DFT results

- amorphous HfO2 with 6.7 OH per nm², reaction O-[C4H12NSi]* + Hf(NO3)4 → O-Hf(NO3)3* + [C4H12NSi]NO3 at a full inhibitor layer of bis(dimethylamino)dimethylsilane (bound by SiMe2(NMe2)2 + H* → SiC4H12N* + C2H7N; 1.7 per nm²), 1.19 nm² cell: r2SCAN+rVV10 (remark: not checked against measurements; one patch of a glass that a learned potential made) energy of the adsorbed products relative to the separated reactants -0.34 eV, reaction energy including product desorption, relative to the separated reactants -0.07 eV
- Ru(0001) (clean surface), H2O adsorbed on a full inhibitor layer of methanethiol (bound by MeSH → CH3S* + ½ H2; 6.3 per nm²), simulation cell cross-section 1.57 nm²: r2SCAN+rVV10 nearest-neighbor distance from the molecule's H to surface S 2.36 Å, q$_{Bader}$ of the adsorbed molecule -0.06 e
- W(110)-(2×1)-O (0.5 ML, threefold hollow sites), reaction Ru(tmm)(CO)3 → Ru(tmm)(CO)2* + CO* (Ru(tmm)(CO)3 = tricarbonyl(trimethylenemethane)ruthenium), simulation cell cross-section 1.13 nm²: RPBE//r2SCAN+rVV10 (remark: not checked against measurements) energy of the adsorbed products relative to the separated reactants 1.25 eV
- a-SiO$_2$ slab with 4.1 surface OH per nm², reaction C6H15Si* + H2O → C6H16OSi + H* at a full inhibitor layer of butyl(dimethylamino)dimethylsilane (bound by SiMe2(nBu)(NMe2) + H* → SiC6H15* + C2H7N; 2.1 per nm²), cell footprint 1.45 nm², gas pressure set to 10 Pa: transition-state theory on optB88-vdW//r2SCAN+rVV10 (remark: r2SCAN+rVV10 missed its lab check on layers' densities and losses; a higher saddle may lie on the way; one patch of a glass that a learned potential made; the slab has a lower form) Arrhenius activation energy for reaction from the adsorbed state (250 °C) 1.36 eV, log10(k/s⁻¹) from the adsorbed state at 250 °C -0.7, log10(k_−1/s⁻¹) for the reverse step at 250 °C 0.7, log10 of the probability of reaction per gas-surface collision at 250 °C -13.7
- bare TiN(100), reaction Mo(CO)6 → Mo(CO)5* + CO* at a full inhibitor layer of 3-hexyne (bound by hexyne → C6H9* + ½ H2; 2.8 per nm²), 1.78 nm² cell: r2SCAN+rVV10 (remark: not checked against measurements; its electronic state is in doubt) energy of the adsorbed products relative to the separated reactants 0.10 eV
- Pt(111) (clean surface), reaction C5H7O2* + H2O → Hacac + OH* at a full inhibitor layer of acetylacetone (enol) (bound by Hacac → C5H7O2* + ½ H2; 2.4 per nm²), cell footprint 1.67 nm², gas pressure set to 10 Pa: transition-state theory on r2SCAN+rVV10 (remark: this method missed its lab check on layers' densities and losses; a higher saddle may lie on the way; other bonds change too) log10(k_−1/s⁻¹) for the reverse step at 250 °C 5.2
- Cu(111) (clean surface), reaction Ru(EtCp)(dmpd) → Ru(dmpd)* + EtCp* (Ru(EtCp)(dmpd) = (2,4-dimethylpentadienyl)(ethylcyclopentadienyl)ruthenium) at a full inhibitor layer of aniline (bound by aniline → C6H6N* + ½ H2; 5.4 per nm²), cell footprint 1.48 nm², gas pressure set to 10 Pa: transition-state theory on rev-vdW-DF2//r2SCAN+rVV10 (remark: not checked against measurements; a surface atom is drawn up, over an unknown barrier; from a constrained structure, not a true saddle; with estimated vibrations) Arrhenius activation energy for reaction from the adsorbed state (250 °C) 3.16 eV, log10(k/s⁻¹) from the adsorbed state at 250 °C -16.8, log10 of the probability of reaction per gas-surface collision at 250 °C -32.4
- bare Mo(110), (tert-butylimido)tris(dimethylamido)tantalum adsorbed on a full inhibitor layer of aniline (bound by aniline → C6H6N* + ½ H2; 2.6 per nm²), 1.54 nm² cell, gas at 10 Pa: transition-state theory on optB88-vdW//r2SCAN+rVV10 (remark: not checked against measurements; with estimated vibrations) lg θ$_{eq}$ for molecular adsorption at 250 °C, with no reactions considered -6.0
- Si(100)-(2×1), with one H on each dimer atom, reaction C4H10O3P* + H2 → BuPO3H2 + H* at a full inhibitor layer of butylphosphonic acid (bound by BuPO3H2 + H* → PC4H10O3* + H2; 5.1 per nm²), 1.18 nm² cell: ωB97M-V//r2SCAN+rVV10 (remark: r2SCAN+rVV10 missed its lab check on layers' densities and losses) reaction energy including product desorption, relative to the separated reactants 1.67 eV
- Co(0001) (clean surface), reaction Hf(NMe2)4 → Hf(NMe2)3* + NMe2* (Hf(NMe2)4 = tetrakis(dimethylamido)hafnium) at a full inhibitor layer of butylphosphonic acid (bound by BuPO3H2 → PC4H10O3* + ½ H2; 5.4 per nm²), cell footprint 1.47 nm², gas pressure set to 10 Pa: transition-state theory on rev-vdW-DF2//r2SCAN+rVV10 (remark: not checked against measurements; a surface atom is drawn up, over an unknown barrier; from a constrained structure, not a true saddle; the top may be a constrained point on the way into the layer; with estimated vibrations) log10(k/s⁻¹) from the adsorbed state at 250 °C -40.6
- amorphous MoO3 with 4.1 OH per nm² (a model of molybdenum's native oxide), carrying the product of MoOCl4 → MoOCl3* + Cl*, reaction MoOCl3* + H2 → MoHCl3(OH)*, 1.46 nm² cell, gas at 10 Pa: transition-state theory on r2SCAN+rVV10 (remark: not checked against measurements; one patch of a glass that a learned potential made; the precursor's own reaction is doubtful; with estimated vibrations) log10 of the forward prefactor in s⁻¹ at 250 °C, with the adsorbed state as the initial state 8.7, log10(k/s⁻¹) from the adsorbed state at 250 °C -12.2
- amorphous Al2O3 with 7.2 OH per nm², carrying the product of O-H* + MoOF4 → O-MoOF3* + HF, reaction MoOF3* + H2 → MoHF3(OH)*, 1.11 nm² cell: r2SCAN+rVV10 (remark: not checked against measurements; a lower path may exist; one patch of a glass that a learned potential made; the slab has a lower form) reaction barrier from the adsorbed state 2.05 eV, transition-state level, with the zero of energy at the separated reactants 1.95 eV